Ac₂Br₂SeTe (P-3m1, no. 164) was studied in HSE06, where its D_calc equals 7.204 g/cm3, its mean nearest-neighbour distance equals 3.215 angstrom, its cell length a equals 5.242 angstrom, its c lattice constant equals 7.948 angstrom and its average distance from the Br site to its 3 nearest neighbors equals 3.031 angstrom.

C7H9NO2S (P1) (+1.5% biaxial strain in the (100) plane) was studied in revM11, where its computed E_gap equals 10.46 eV.

Br₂Cl₄STl₂ (I4/mmm, no. 139) was studied in PBEsol, where its min. optical phonon freq. at Γ (imag. as negative) equals 15.40 cm-1, its ⟨ε_∞⟩ equals 5.788 and its orientationally averaged refractive index in the long-wavelength limit equals 2.406.

Within r²SCAN, Sr4Sb2S (I4/mmm) is found to have a mean atomic volume of 37.1 Å³ per atom.

Within PBEsol, Co₄RhRu (C2/m, no. 12) (remark: without LO-TO splitting) is found to have a highest Γ-point phonon frequency of 436 cm-1.

Within PBEsol, MgZn4Se2Te3 (R3m) (-1% uniaxial strain along [11-20]) is found to have a computed E_gap of 0.58 eV.

NbAu2 (P6/mmm) (+1% biaxial strain in the (0001) plane) was studied in PET-OMAD-S (machine-learned potential), where its E_strain equals 4.489 meV/atom and its mean in-plane stress σ_∥ (positive = tensile) equals 4.187 GPa.

SrGaBi2 (P4/mmm) was studied in HSE06, where its computed E_gap equals 0.00 eV.

Within PET-OMat-S (machine-learned potential), Rb4KNaLi2Te4 (I-42m) (on the lattice of Rb4NaAgLi2Te4) is found to have a B_0 of 23 GPa.

Within PBEsol, Ti2CoCuAl4 (R-3m) is found to have a formation energy per atom of -0.24 eV/atom.

Within r2SCAN-L, Hf₆Pb₂Rh (P-62m, no. 189) is found to have an electronic DOS in a window of about ±0.2 eV centered on the Fermi energy of 0.761 states/eV per atom.

Hf3Ge2SiN8 (R3m) was studied in WC (remark: doubtful: it includes the strain energy of another functional's geometry), where its formation energy per atom equals -1.10 eV/atom.

YSc2Sb3 (I4/mmm) was studied in PBEsol (remark: without LO-TO splitting), where its highest Γ-point phonon frequency equals 214 cm-1.

K6Na6BiP3 (Cm) was studied in PBEsol, where its formation energy per atom equals -0.30 eV/atom.

Within HSE06, CsO₈S₂V (C2/m, no. 12) is found to have a magnetization M of 0.17 μ_B/atom.

Within MACE-MPA-0 (machine-learned potential), BaLaO₆SrTa (Cm, no. 8) (-3% uniaxial strain along [001]) is found to have an E_strain of 7.061 meV/atom and an applied uniaxial stress (σ > 0 for tension) of -4.642 GPa.

Within MACE-MPA-0+D3(BJ) (machine-learned potential), C₅H₈NO₃PS (P2₁/c, no. 14) (at 3 GPa) (remark: doubtful: it relaxed to a cell whose proportions differ from the given one's by over 8%; without LO-TO splitting) is found to have a highest Γ-point phonon frequency of 3191 cm-1.

AsO₁₆P₂SbSc₄ (Immm, no. 71) (+1.2% uniaxial strain along [010]) was studied in HSE06, where its computed minimum direct band gap equals 2.785 eV and its median optical excitation energy equals 10.68 eV.

Within B3LYP, Ga4Al3As7 (R3) (at 2 GPa) (remark: doubtful: the result may owe much to the strain of another method's geometry) is found to have a computed minimum direct band gap of 2.490 eV.

Within HSE06, MnPt₄Ru₅ (P4/mmm, no. 123) (remark: not the ground state; doubtful) is found to have a mean atomic volume of 13.6 Å³ per atom.

SrCoGaO6 (P-31m) was studied in PBEsol (remark: doubtful: two programs disagree under PBEsol), where its electronic DOS in a window of about ±0.4 eV centered on the Fermi energy equals 0.692 states/eV per atom, its degree of spin polarisation around E_F equals -24.84 %, its max. atomic spin moment m_s equals 1.156 Bohr magnetons and its total energy with respect to the P312-ordered phase equals 41.27 meV/atom.

Within B3LYP, Fr2AsOF5 (I4mm) (at 3 GPa) is found to have a computed minimum direct band gap of 5.506 eV.

Within LDA, C3H9In (P42/n) (at 1.5 GPa) (remark: doubtful) is found to have a directionally averaged hole effective mass (harmonic mean) of 1.450 m0.

Within LDA, BaCuFeLuO₅ (P4mm, no. 99) (remark: not the ground state) is found to have a formation energy per atom of -2.36 eV/atom.

AlAsSe (P21/m) was studied in LDA, where its directionally averaged hole effective mass (harmonic mean) equals 0.577 m0.

Within r2SCAN+D3(BJ), C₄H₁₂I₄N₂ (P-1, no. 2) (at 3 GPa) (remark: doubtful) is found to have a conduction-band effective mass of 1.15 m0.

ILaNiO₆ (P312, no. 149) was studied in HSE06, where its mean atomic volume equals 13.4 Å³ per atom.

ZrTiGe2O8 (I-4) was studied in HSE06, where its mean atomic volume equals 9.9 Å³ per atom.

PbAg2SnS4 (Imma) was studied in PET-MAD-S 1.6 (machine-learned potential), where its shear modulus (VRH average) equals 13.62 GPa, its VRH Young's modulus equals 37.38 GPa, its total energy with respect to the I222 (form 1) phase equals 65.69 meV/atom, its Hill-averaged Poisson ratio equals 0.372, its longitudinal wave velocity of the polycrystalline aggregate equals 3.218 km/s and its v_t (polycrystal) equals 1.452 km/s.

Within PBEsol, Au₅Ni₄ (C2/m, no. 12) (spins ferromagnetic) (remark: doubtful) is found to have a magnetization M of 0.12 μ_B/atom.

Experimentally, Kr (solid, Fm-3m) has a band gap of 11.7 eV (from Wannier series limit, n=2 and 3 lines, optical exciton series). Kr (Fm-3m) was studied in optB86b-vdW, where its computed minimum direct band gap equals 7.186 eV.

Ag₂AlAuSc₄ (R-3m, no. 166) was studied in BEEF-vdW, where its formation energy per atom equals -0.42 eV/atom.